Simulation summary

- bare Ir(111), band of the skeletal bend at C bonded to Co, Ir and O (mixed with the skeletal bend at Co bonded to six C and three Ir; skeletal bend at Ir bonded to C, Co and 9 Ir; the 2nd highest in wavenumber of 3 such; one mode per cell) at the reacting site after the step CoCp(CO)2 → Co(C5H5)(CO)* + CO*, 1.0 nm² cell: rev-vdW-DF2 (remark: such values missed their lab check in r2SCAN+rVV10; the product may have lower forms) harmonic frequency ω 440 1/cm
- cubic Y2O3, pair made of a substitutional silicon impurity at the yttrium site and a substitutional zirconium impurity at the yttrium site, charge -2, C1 symmetry, further mode above the host's phonon bands: the only one, largest on an O with 1 Zr, 2 Y and 1 O as neighbours: r²SCAN harmonic frequency ω 731 1/cm